{"compound": "Ti₄Ag₇Au", "space_group": "I4mm", "method": "OFR2", "remark": "doubtful: it includes the strain energy of another functional's geometry", "energy of mixing from TiAg2 and TiAu2 in the P4/nmm structure [meV/atom]": 15.55}